Simulation summary

TaNb3Mo (P-1), (010) surface, 10.3 Å film
functional: r2SCAN+SOC
electronic density of states near the Fermi level (within about 0.2 eV): 1.007 states/eV per atom

intermetallic Au3Cu7(100) surface (C2/m), 6.6 Å thick layer
functional: r2SCAN+SOC
electronic density of states near the Fermi level (within about 0.2 eV): 0.303 states/eV per atom

RhCo2Al4 (R-3m)
functional: HSE06
electronic density of states near the Fermi level (within about 0.2 eV): 0.489 states/eV per atom

intermetallic Co2Ni(001) surface (I41/amd), 5.2 Å thick layer
functional: HSE06
electronic density of states near the Fermi level (within about 0.2 eV): 0.290 states/eV per atom
spin polarisation near the Fermi level: -25.76 %
largest local spin magnetic moment μ_spin: 2.177 Bohr magnetons

scandium iron carbide (ScFeC2) (P4/nmm), (100)-oriented surface, 6.6 Å thick layer
functional: PBEsol
electronic density of states near the Fermi level (within about 0.2 eV): 0.643 states/eV per atom
spin polarisation near the Fermi level: -48.91 %
largest local spin magnetic moment μ_spin: 1.730 Bohr magnetons

GdPdAl (P-62m), (10-10) surface, 12.4 Å film
functional: r2SCAN
electronic density of states near the Fermi level (within about 0.2 eV): 0.662 states/eV per atom
spin polarisation near the Fermi level: 15.62 %
largest local spin magnetic moment μ_spin: 6.930 Bohr magnetons

intermetallic Rh4Pt5, (110)-cut slab, slab thickness ca. 12 Å, Miller indices {100} referred to the underlying cubic lattice
functional: MS1
electronic density of states near the Fermi level (within about 0.2 eV): 1.661 states/eV per atom

intermetallic Ti5TaCo6, (010)-cut slab, slab thickness ca. 12 Å, Miller indices {110} referred to the underlying cubic lattice
functional: BLYP
electronic density of states near the Fermi level (within about 0.2 eV): 1.013 states/eV per atom
spin polarisation near the Fermi level: 13.39 %
largest local spin magnetic moment μ_spin: 0.616 Bohr magnetons

intermetallic MnIr4(110) surface (I4/m), 12.7 Å thick layer
functional: HSE06
remark: not the ground state
electronic density of states near the Fermi level (within about 0.2 eV): 0.497 states/eV per atom
spin polarisation near the Fermi level: 2.42 %
largest local spin magnetic moment μ_spin: 4.108 Bohr magnetons

intermetallic Y2Al(010) surface (Pnma), 10.1 Å thick layer
functional: HSE06
electronic density of states near the Fermi level (within about 0.2 eV): 0.650 states/eV per atom

Hf5Te4 (I4/m), (110) surface, 7.5 Å film
functional: r2SCAN+rVV10
electronic density of states near the Fermi level (within about 0.2 eV): 0.298 states/eV per atom

intermetallic LaYInGa(110) surface (P4mm), 10.4 Å thick layer
functional: LDA
electronic density of states near the Fermi level (within about 0.2 eV): 0.850 states/eV per atom